DFT results

When rhombohedral P [No. 166] (-1.2% uniaxial strain along [0001]) is calculated with PBE0, the computed band gap is 4.35 eV. Experimentally, unstrained P (black phosphorus, Cmce) has a band gap of 0.31 eV (300 K).
We ran r²SCAN on orthorhombic AuNi4In [No. 65] and found that its computed band gap is 0.00 eV.